Computed values

Formula & Method & Remark & Adatom binding energy relative to the free atom (negative = bound) [eV] \\
\hline
a single Hf adatom on Cu(100) & PBEsol & the same calculation in r2SCAN+rVV10 missed its lab check on metal adatoms & -5.263 \\
single Cu adatom on Ta(110) with Ni in a quarter of its top layer & r²SCAN+rVV10 & this method missed its lab check on metal adatoms; the program warned about an electronic state; the slab's magnetism may be an artefact; the added element's arrangement is assumed & -3.993 \\